Calculated properties

Within DFT-LDA, a neutral H interstitial in GeSi11 in Pmm2 (24-atom cell, Si-rich) (remark: doubtful: it includes the strain energy of another functional's geometry) is found to have a formation enthalpy of 0.97 eV. Within DFT (PBE), a neutral La interstitial in rock-salt lanthanum monoselenide (Se-rich limit, 32-atom supercell) is found to have a formation enthalpy of 9.03 eV. A neutral La-on-Al antisite (3-fold site) in La3Al3N2O6 in #8 (28-atom supercell, elemental reference states) was studied in r2SCAN meta-GGA (remark: doubtful: it includes the strain energy of another functional's geometry), where its formation enthalpy equals -0.42 eV. Within MACE-MPA-0 (machine-learned potential), a neutral vacancy on the O sublattice (site 2 of 3) in ordered Ge0.25Si0.75O2 in #65 (24-atom supercell, elemental reference states) is found to have a formation enthalpy of 6.99 eV. A neutral Se vacancy (next to 1 Bi and 5 Sb) in BiSb3Se2Te4 in P1 (30-atom cell, from the pure elements) was studied in PET-OMat-S+D3(BJ) (machine-learned potential), where its formation enthalpy equals 2.04 eV. Within DFT (PBE), a neutral vacancy on the P sublattice in Hf2Nb2C2PN in #139 (32-atom supercell, elemental reference states) (remark: doubtful: it includes the strain energy of another functional's geometry) is found to have a formation enthalpy of -0.64 eV. A neutral vacancy on the O sublattice (next to 2 Ti) in tetragonal PTO in #99 (in-plane strain: +2% biaxial, plane: (001), cell size: 40 atoms, μi = μi(pure element)) was studied in r2SCAN meta-GGA, where its formation enthalpy equals 5.18 eV. A neutral Al-on-In antisite (site 2 of 3) in ordered In0.75Al0.25N in #6 (32-atom supercell, elemental reference states) was studied in DFT (PBEsol), where its formation enthalpy equals -3.04 eV. A neutral vacancy on the W sublattice in NbWS3Te in #156 (+0.8% biaxial epitaxial strain on (0001) (ordered-phase indexing), 24-atom simulation cell, elemental phases as reference) was studied in DFT (PBE) (remark: doubtful: it includes the strain energy of another functional's geometry), where its formation enthalpy equals 2.85 eV. Within DFT (PBEsol), a neutral Sn interstitial in SnCdTe2 in #166 (28-atom supercell, elemental reference states) is found to have a formation enthalpy of 1.72 eV. A neutral B interstitial in ordered W0.25Mo0.75N in #187 (32-atom supercell, elemental reference states) was studied in vdW-DF-cx (remark: doubtful: it includes the strain energy of another functional's geometry), where its formation enthalpy equals 5.05 eV. Within r2SCAN meta-GGA, a neutral V vacancy in VPtSi in F-43m (24-atom cell, from the pure elements) (remark: doubtful) is found to have a formation enthalpy of 0.79 eV. A neutral vacancy on the Zn sublattice (site 2 of 3) in MgZn5O6 in #146 (24-atom supercell, elemental reference states) was studied in MACE-MPA-0 (machine-learned potential), where its formation enthalpy equals 4.87 eV. Within DFT-LDA, a neutral vacancy on the Ge sublattice (site 3 of 4) in ordered Sn0.125Si0.375Ge0.5 in #160 (32-atom supercell, elemental reference states) (remark: doubtful: it includes the strain energy of another functional's geometry) is found to have a formation enthalpy of 2.45 eV. Within PET-OMat-S (machine-learned potential), a neutral vacancy on the N sublattice (site 2 of 2) in Ti2HfCN2 in #44 (30-atom supercell, elemental reference states) is found to have a formation enthalpy of 2.76 eV. A neutral vacancy on the Nb sublattice in A15 Nb3Pt (Nb-rich limit, 32-atom supercell) was studied in DFT (PBEsol), where its formation enthalpy equals 2.46 eV. Within RPBE, a neutral Si interstitial in Ge4Si in Imma (30-atom cell, Si-rich) (remark: doubtful: it includes the strain energy of another functional's geometry) is found to have a formation enthalpy of 3.85 eV. A neutral Al-on-As antisite (next to 5 Al and 1 Ga) in ordered Ga0.25Al0.75As in #10 (32-atom supercell, elemental reference states) was studied in WC (remark: doubtful: it includes the strain energy of another functional's geometry), where its formation enthalpy equals 1.30 eV. Within PBE+D3(BJ), a neutral O interstitial in antimony triselenide (Sb2Se3) in #62 (Sb-rich limit, 40-atom supercell) is found to have a formation enthalpy of -0.01 eV. A neutral vacancy on the Zr sublattice (site 1 of 2) in ordered Hf0.25Zr0.75O2 in #38 (24-atom supercell, elemental reference states) was studied in PET-OMat-S (machine-learned potential), where its formation enthalpy equals 16.09 eV. A neutral vacancy on the B sublattice in manganese diboride (MnB2) in #191 (B-rich limit, 24-atom supercell) was studied in revTPSS (remark: doubtful: it includes the strain energy of another functional's geometry), where its formation enthalpy equals 0.79 eV. Within DFT (PBEsol), a neutral vacancy on the Zn sublattice in ordered Cd0.5Zn0.5S0.5Se0.5 in #160 (28-atom supercell, elemental reference states) is found to have a formation enthalpy of 3.64 eV. Within MACE-MPA-0 (machine-learned potential), a neutral Y-on-Au antisite in YAuSn in P63mc (36-atom cell, from the pure elements) is found to have a formation enthalpy of 2.33 eV. Within DFT (PBE), a neutral Te vacancy in 2H-MoTe2 in P63/mmc (24-atom cell, Mo-rich) (remark: doubtful: it includes the strain energy of another functional's geometry) is found to have a formation enthalpy of 2.15 eV.